DFT results

gaseous ZrH3(SH) (name: trihydrido(sulfanyl)zirconium) was studied in ωB97M-V//ωB97X-D3(BJ), where its weight of S-centered 3p orbitals in the vertical-ionization hole orbital equals 79 %, its weight of H-centered 1s orbitals in the vertical-ionization hole orbital equals 12 %, its weight of Zr-centered 4d orbitals in the vertical-ionization hole orbital equals 7 % and its rms radius of the hole orbital for vertical ionization equals 1.7 Å.
gaseous AlF3(SMe2) (name: (dimethyl sulfide)trifluoroaluminium) was studied in ωB97M-V//ωB97X-D3(BJ), where its weight of S-centered 3p orbitals in the vertical-ionization hole orbital equals 72 %, its weight of H-centered 1s orbitals in the vertical-ionization hole orbital equals 11 %, its weight of F-centered 2p orbitals in the vertical-ionization hole orbital equals 9 %, its weight of C-centered 2p orbitals in the vertical-ionization hole orbital equals 4 % and its rms radius of the hole orbital for vertical ionization equals 1.7 Å.
Within ωB97M-V//ωB97X-D3(BJ), gaseous IrS3 (name: iridium trisulfide) (remark: spin-contaminated) is found to have a weight of S-centered 3p orbitals in the vertical-ionization hole orbital of 71 %, a weight of Ir-centered 5d orbitals in the vertical-ionization hole orbital of 29 % and an rms radius of the hole orbital for vertical ionization of 2.0 Å.
gaseous ZnMe(SH) (name: methyl(sulfanyl)zinc) was studied in ωB97M-V//ωB97X-D3(BJ), where its weight of S-centered 3p orbitals in the vertical-ionization hole orbital equals 97 % and its rms radius of the hole orbital for vertical ionization equals 1.4 Å.
Within ωB97M-V//ωB97X-D3(BJ), gaseous Zr(SH)4 (name: tetrakis(sulfanyl)zirconium) is found to have a weight of S-centered 3p orbitals in the vertical-ionization hole orbital of 95 % and an rms radius of the hole orbital for vertical ionization of 2.3 Å.
Within ωB97M-V//ωB97X-D3(BJ), gaseous MoF5(SMe) (name: pentafluoro(methanethiolato)molybdenum) is found to have a weight of S-centered 3p orbitals in the vertical-ionization hole orbital of 67 %, a weight of Mo-centered 4d orbitals in the vertical-ionization hole orbital of 13 %, a weight of F-centered 2p orbitals in the vertical-ionization hole orbital of 11 %, a weight of H-centered 1s orbitals in the vertical-ionization hole orbital of 5 % and an rms radius of the hole orbital for vertical ionization of 1.7 Å.
Within ωB97M-V//ωB97X-D3(BJ), gaseous MgCp(SH) (name: (cyclopentadienyl)(sulfanyl)magnesium) is found to have a weight of S-centered 3p orbitals in the vertical-ionization hole orbital of 53 %, a weight of C-centered 2p orbitals in the vertical-ionization hole orbital of 46 % and an rms radius of the hole orbital for vertical ionization of 2.5 Å.